HSE06 gives AlGa2InSb4 (space group I-4) a mean electron mass of 0.05 m_e.
vdW-DF2 gives Bi2Li2O2SSe (space group P4mm) a mean electron mass of 0.32 m_e.